Calculated properties

Ti4Co9Al3 (space group I4/mmm) | r2SCAN | bulk modulus B: 173 GPa
yttrium nickel rhodium silicide (Y2NiRhSi2) (space group Pmc2_1, No. 26) | r2SCAN | heat of formation: -0.94 eV per atom
Nb7O40ReRhTa7 (space group Cm, No. 8) | r2SCANh | heat of formation: -2.71 eV per atom
lead bismuth iridium oxide (Pb3BiIr4O14) (space group Pmma, No. 51) | r2SCAN | heat of formation: -1.10 eV per atom
Hf2S3Se (space group P-3m1, No. 164) | r2SCAN+rVV10 | net magnetization: 0.00 μ_B/atom
GeO4Ti (space group P2/c, No. 13), start: r²SCAN | GW (G0W0 from r2SCAN) | theoretical bandgap: 4.17 eV
V6NiGe (space group Pm-3), (100) surface | PBEsol | surface energy: 2.58 J/m2
AlAs2AuGa2Te2 (space group P-4m2, No. 115) | r2SCAN+rVV10 | heat of formation: -0.34 eV per atom
terbium tin germanide (TbSnGe) (space group Cmcm, No. 63), (010) surface | r2SCAN | r2SCAN-calculated energy of nondissociative adsorption of H2: -0.16 eV
Y2O(SeO3)2 (space group I4/m) | r2SCAN | crystallographic density Dx: 3.87 g/cm^3 | formation energy with respect to competing phases: 34 meV atom⁻¹ | E_coh: 5.30 eV per atom
gold hafnium oxide (AuHf15O32) (space group P1, No. 1) | r2SCAN | heat of formation: -3.53 eV per atom
SrIrTlH6 (space group F-43m) | r2SCAN (remark: with spin-orbit coupling) | formation energy with respect to competing phases: 32 meV atom⁻¹
LiCa2IO6 (space group R-3) | r2SCAN | heat of formation: -2.00 eV per atom
Ti2CSe2 (space group P-3m1) | r2SCAN | theoretical bandgap: 0.00 eV
MnO6SeSr (space group P312, No. 149) | r2SCAN+U | crystallographic density Dx: 4.67 g/cm^3 | formation energy with respect to competing phases: 81 meV atom⁻¹
neodymium aluminate perovskite (space group R-3c, No. 167), ion: H, by: interstitial, directions: 3 | a learned potential (on structures that it relaxed and DFT didn't) | 3D migration barrier of interstitial H (machine-learning potential): 0.29 eV
Al2OSe2 (space group R-3m, No. 166) | rev-vdW-DF2 | net magnetization: 0.00 μ_B/atom
Ba2Nb7O8F2 (space group I4/mmm) | r2SCAN | bulk modulus B: 151 GPa
actinium telluride (AcTe3) (space group Cmcm, No. 63) | r2SCAN+D4 | shear modulus G: 22 GPa | modulus of elasticity in tension: 56 GPa
Ta26C27 (space group R-3m) | r2SCAN | shear modulus G: 225 GPa | modulus of elasticity in tension: 549 GPa
strontium zirconium tungsten nitride (SrZrW2N6) (space group C2/c, No. 15), (110) surface | r2SCAN | VBM depth below vacuum: 6.02 eV
VFe3B4 (space group P-4m2) | r2SCAN | shear modulus G: 195 GPa | modulus of elasticity in tension: 459 GPa
As4Ge3Nb6Ni16 (space group R-3m, No. 166) | r2SCAN | mean atomic volume: 12.8 Å³ per atom
CdBeSe2 (space group I-42d) | QSGW | theoretical bandgap: 3.68 eV
Mo7(PO4)6 (space group P-1) | r2SCAN+U | heat of formation: -2.21 eV per atom
Zr2Pd9Hg intermetallic (space group P4/mmm, No. 123) | r2SCAN | bulk modulus B: 169 GPa
palladium titanium fluoride (PdTiF6) (space group R-3, No. 148) | r2SCAN | bulk modulus B: 21 GPa
AsBr8Cl24I12Sb3 (space group P-1, No. 2) | HSE06 | theoretical bandgap: 1.30 eV
InSbSe3 (space group P21/m) | r2SCAN+rVV10 | energy barrier for interlayer sliding: 1.54 meV Å⁻² | sliding barrier ΔE_slide (larger value if there are two inequivalent gaps): 1.54 meV Å⁻²
Mn3Nb7O14 (space group Cmcm), (001) surface | r2SCAN | surface energy: 1.04 J/m2
Ba6Ag5 (space group Immm), (011) surface | r2SCAN | surface energy: 0.45 J/m2
YMgSn (space group I4/mmm) | r2SCAN | net magnetization: 0.00 μ_B/atom